DFT results

Crystal; Symmetry; Method; Remark; Magnetic moment per atom [μ_B/atom]
MgSi₃S₂; R3̄m, No. 166; r2SCAN; -; 0.0
LiHfPtAl; P63mc; r2SCAN; -; 0.0
K₂CsP; Fm3̄m, No. 225; LAK; -; 0.0
BiGdO₃; P6₃/mmc, No. 194; r2SCAN; the magnetic order is undecided; 1.4
Ir₂CoO₄; Fd3̄m, No. 227; r2SCAN+U; -; 0.0
CoMn₃Sb₅; P6₃/mmc, No. 194; r2SCAN+rVV10; -; 1.3
Al₈IrRh₇; R3m, No. 160; r2SCAN; -; 0.0
InGe₁₄Sb; F4̄3m, No. 216; r2SCAN; -; 0.0